Within r2SCAN, Ta3Ni on amorphous ZrO2 (remark: a learned potential made the glass; this method failed a lab check: effective work function on HfO₂) is found to have an effective work function of 3.910 eV.
ZrN(100) on Ta3I7(001) was studied in r²SCAN+rVV10, where its d_min (film–substrate) equals 3.02 Å and its interfacial dipole shift equals -2.65 eV.